* a-InGaZnO₄ at a low density of 5.53 g/cm³, Zn atom (with a share of the trapped electrons; neighbours O at 2.00, 2.07 and 2.21 Å; nearest metal Zn at 2.49 Å; 4.1 Å from the defect) at interstitial H (charge -1; as a hydroxyl; nearest metals Ga at 2.4 Å, Zn at 2.5 Å, Zn at 2.5 Å, Zn at 2.9 Å and Ga at 3.1 Å): LAK on r²SCAN geometries (remark: such values missed their lab check; a learned potential made the glass; it may ionize in a larger cell; metals trap two of the electrons, and in HSE06 such forms are almost never as stable as charge +1; includes a lasting rearrangement of the glass) nuclear quadrupole coupling constant C_Q of ⁶⁷Zn 22.0 MHz, EFG tensor asymmetry 0.54
* wurtzite AlN with La on 16.7% of the cation sites, (0001) film at +3% biaxial strain, one quasi-random Al40La8N48 cell: r2SCAN (remark: not checked against measurements) static dielectric constant perpendicular to c at fixed strain 12.04, static dielectric constant along c at fixed strain 13.68
* Si(100)(2×1) with two F atoms per dimer (one on each Si), etch step (*Si)2(*SiF)CF → the surface without it + CF2(g) (CF2 leaving, with its neighbour's F; C in place of the reacting Si atom), supercell cross-section 1.18 nm²: r²SCAN+rVV10 (remark: this method missed its lab check on desorption; for the first to leave a perfect terrace) reaction energy E_rxn with the separated products as the final state 6.53 eV
* Fe + Tc system (two neutral atoms in free space), lowest-lying state found, measured from the free-atom dissociation limit: scalar-relativistic CCSD(T) (remark: not checked against measurements; less sure, as one determinant describes the pair poorly) E_int at R = 1.5 Å 5.023 eV, E_int at R = 1.8 Å 0.159 eV, E_int at R = 2 Å -0.673 eV
* capture of a free electron by vapor-phase SiCl(NH₃) with dissociation to SiCl⁻ + NH₃: ωB97M-V//ωB97X-D3(BJ) (remark: not checked against measurements) thermochemical threshold E_th(0 K) -0.28 eV
* amorphous In-Zn oxide (In:Zn = 1:2), In atom (bonded to 5 O and 1 H; to 6 O without the defect; 2.05 Å from the defect) at an O vacancy holding one H (charge +1; as H on metal; the missing O was bonded to 3 In and 1 Zn; nearest metals Zn at 2.1 Å, In at 2.1 Å, In at 2.6 Å, In at 3.1 Å and In at 3.2 Å): r2SCAN (remark: such values missed their lab check, which had only other elements; a learned potential made the glass) ¹¹⁵In C_Q -268 MHz, EFG tensor asymmetry 0.67
* the gas-phase reaction GaCl3(NH2Me) → GaCl3 + MeNH2: PBE0-D3(BJ) d(Ga-N) to the leaving ligand in the reactant 2.046 Å, total Mayer-Wiberg bond order to the leaving ligand 0.45, reciprocal of the compliance constant of the bond that breaks 134 N/m, Q_Bader(L), L = leaving ligand, reactant geometry 0.17 e, electronic dissociation energy to frozen fragments 186 kJ mol⁻¹
* fluorinated (110) surface of rutile SnO₂ bearing 9.3 F atoms per nm², reaction Sn* + F* + H2(g) → SnH* + HF(g) at a top Sn atom (originally bonded to 5 O and 1 F), 1.29 nm^2 surface supercell: HSE06-D3(BJ)//r²SCAN+rVV10 (remark: not checked against measurements; a state may be metastable; sensitive to the slab's thickness) reaction energy of the ligand's uptake 0.23 eV
* tetragonal KCu₄S₃ in #123, crystal structure from r2SCAN: r2SCAN product of bulk resistivity and electron mean free path for current along a, with constant mean free path 21.6 ×10⁻¹⁶ Ω m², ρ₀λ product along c (constant mean free path approximation) 108 ×10⁻¹⁶ Ω m², ρ_0λ from the directionally averaged conductivity in the constant-mean-free-path approximation 29.5 ×10⁻¹⁶ Ω m²
* hexagonal InN, F substitutional on N, net charge +2 per defect, number density 1 x 10^20/cm^3, scattering by free charge carriers excluded: HSE06 (partly with r²SCAN force constants) + T-matrix and Boltzmann transport (remark: the same calculation in r2SCAN missed its lab check on dopants that give free carriers; the defect's scattering is probably a little low) phonon thermal conductivity normal to the c-axis at 300 K 57.7 W/m-K, κ_L ∥ c at 300 K 56.4 W/m-K
* aqueous reaction GeH₃-OH + HF₂⁻ (Ge–O bond scission), 3 added explicit waters, c(etchant) = 1 mol/L, along the associative path: ωB97M-V/SMD//B3LYP-D4 (remark: this method missed its lab check; rough, as its top isn't a saddle) gas-phase ΔE_el part of the activation Gibbs energy at 25 °C 20.1 kJ mol⁻¹, contribution of implicit solvation to the free energy of activation at 25 °C -9.6 kJ mol⁻¹, zero-point correction to the Gibbs free energy barrier at 25 °C 4.8 kJ mol⁻¹, thermal enthalpy contribution to the Gibbs free energy of activation at 25 °C 2.7 kJ mol⁻¹, entropy correction (-TΔS) to the Gibbs activation energy at 25 °C 37.8 kJ mol⁻¹
* gas-phase dissociative ionization e⁻ + MoCl5(SMe2) → MoCl4(SMe2) + Cl⁺ + 2 e⁻: ωB97M-V//ωB97X-D3(BJ) (remark: not checked against measurements) thermochemical threshold E_th(0 K) 14.52 eV